reaction H2O* + I* → HI* + OH* on the Ni/Si-terminated NiSi(111) surface | optB88-vdW//rev-vdW-DF2 (remark: the same calculation in rev-vdW-DF2 missed its lab check) | activation barrier from the separately adsorbed reactants 0.55 eV
am-SiO2 with a surface concentration of 4.1 Si-CH3 moieties per nm², C atom (in C11H20O2; bonded to 4 C; one of 2 alike) of reacted 2,2,6,6-tetramethyl-3,5-heptanedione (enol) (turned into C12H23O2 (with CH3 from the slab, on Si)), coverage 0.34 per nm² | r2SCAN+rVV10 (remark: one small patch, and a learned potential made the glass; other products may be lower) | shortest bond length C-C 1.51 Å | longest bond length C-C 1.54 Å | height above the adsorbate-free surface's top heavy atom 0.0 Å
antipolar o-ZrO2 (Pbca) with Sn substituted at 18.8% of the cation sites, stress-free, one quasi-random Zr26Sn6O64 cell | r2SCAN+rVV10 (remark: not checked against measurements) | shortest edge of the pseudocubic cell 5.026 Å | middle edge of the pseudocubic cell 5.078 Å | longest edge of the pseudocubic cell 5.245 Å
gas-phase reaction SiMe4 + HF → SiMe3F + CH4 | ωB97M-V//PBE0-D3(BJ) | reaction enthalpy at 298 K -152.7 kJ/mol | Gibbs energy of reaction at 298 K and 1 bar -155 kJ/mol | Gibbs energy of reaction at 500 K and 1 bar -156 kJ/mol | Gibbs energy of reaction at 700 K and 1 bar -156 kJ/mol